* C38H28N2O8 (P-1, #2): r²SCAN+rVV10 volume 9.8 Å³ per atom
* HfV2Ga4 (I4/mmm): r2SCAN volume 15.3 Å³ per atom
* YbRu2O6 (P-31m, #162): r2SCAN volume 12.1 Å³ per atom
* Y3Mg7Ru (P63/mmc, #194): r2SCAN volume 24.8 Å³ per atom
* LiInThCl6 (P-31c, #163): r²SCAN+rVV10 volume 30.0 Å³ per atom
* Ba8Pd2As (P-1, #2): r²SCAN+rVV10 volume 43.6 Å³ per atom
* LiBeF3 (C2/c): r2SCAN volume 9.1 Å³ per atom
* Tl2BaNbBr8 (P2/m, #10): r²SCAN+rVV10 volume 35.4 Å³ per atom